- LuPS4 in P-1, (001) surface: r2SCAN+rVV10 ionization potential 6.8 eV
- La3AsS3 in C2, #5: r2SCAN+rVV10 decomposition energy ΔE_d (compound minus competing phases) -13 meV atom⁻¹
- Ca2La7In3N3 (calcium lanthanum indium nitride) in Cmmm, #65, (021) face: PBE γ_surf 0.9 J/m^2
- inverse perovskite Ti3InN: r2SCAN+rVV10 highest magnetic moment on any atom 0.37 μB, μ_0M_s 0.00 T, magnitude of the spin polarisation P at the Fermi energy 0.0 %, energy of the lowest non-ferromagnetic order relative to the ferromagnetic state -7 meV per magnetic atom